Simulation summary

DFT-HSE06 run on trigonal ordered Mg0.125Zn0.875O [P3m1] finished: calculated bandgap energy = 2.82 eV
DFT-HSE06 run on Au2AgZn [R-3m] finished: calculated bandgap energy = 0.00 eV
DFT-r2SCAN run on rhombohedral MgCd3Zn3S7 (magnesium cadmium zinc sulfide) [R3m], fixed MgCd3Zn3Se7 cell finished: nearest-neighbor distance averaged over all atoms = 2.503 Å, mean distance d_avg of the 4 nearest atoms from the S site = 2.560 Å
PBEsol+DMFT run on tetragonal LuCuNO [P4/mmm] finished: largest persistent d-electron local moment in the paramagnet = 0.017 Bohr magnetons, largest instantaneous d-electron local moment = 0.402 Bohr magnetons, quasiparticle mass enhancement factor m*/m_b = 1.004
DFT-r2SCAN run on rhombohedral Zr6CSb [R-3] finished: ΔE_f = -0.49 eV per atom
SCAN run on monoclinic TlFeS2 (thallium iron sulfide) [C2/m] (remark: not the ground state; doubtful) finished: near-Fermi-level density of states (DOS, window half-width ≈ 0.4 eV) = 0.691 states/eV per atom
DFT (LDA) run on rhombohedral ordered AlAs0.5Sb0.5 [R-3m] finished: min. optical phonon freq. at Γ (imag. as negative) = 97.16 1/cm
DFT-HSE06 run on orthorhombic ordered Ta0.5Nb0.5As0.25Sb0.75 [Pmm2] finished: near-Fermi-level density of states (DOS, window half-width ≈ 0.2 eV) = 0.163 states/eV per atom